Q: What does HSE06 give for palladium on the aluminum site (PdAl) in sapphire (Al$_2$O$_3$) (charge -2, spin 1/2, about C1 symmetry, nucleus: O with 3 Al at 1.78 to 1.89 Å and 1 Pd at 2.07 Å, 2.07 Å from the atom with the most spin)?
A: The principal component of A(¹⁷O) with the smallest absolute value is -28.7 MHz, the principal component of A(¹⁷O) with the second-largest magnitude is -28.9 MHz, the principal component of A(¹⁷O) with the largest absolute value is -64.0 MHz and the core spin-polarisation contribution to A$_{iso}$(¹⁷O) is 8.60 MHz.

Task: estimate the rev-vdW-DF2 result for the reaction Al(N(CH3)2)3* → Al(N(CH3)2)2* + N(CH3)2* on Al/Ni-terminated NiAl(110) precovered with 3.7 PF3 per nm² (1.64 nm² cell) (remark: this method missed its lab check on clean surfaces' barriers).
Answer: transition-state energy relative to the gas-phase reactant -0.41 eV and E$_{TS}$(covered) − E$_{TS}$(clean), both relative to the gas phase 1.47 eV